Computed values

We ran revPBE0 on HfPtS6Sn [P-31m, trigonal] (remark: doubtful: it includes the strain energy of another functional's geometry) and found that its energy per atom referenced to the P312 atomic arrangement is -42.65 meV/atom.
We ran r²SCAN+rVV10 on LaPtSbO6 [P-31c] (remark: doubtful: it includes the strain energy of another functional's geometry) and found that its energy per atom referenced to the P312 atomic arrangement is -0.123 meV/atom.